Computed values

| compound | symmetry | functional | result | measured |
|---|---|---|---|---|
| lanthanum oxide (La2O3) | Cmc21 | HSE | formation energy -3.46 eV per atom | La2O3 (trigonal, P-3m1): formation enthalpy = -1793 kJ/mol |
| CaBeTi2O6 | Pmc21 | r²SCAN | cell volume per atom 10.3 Å³/atom | - |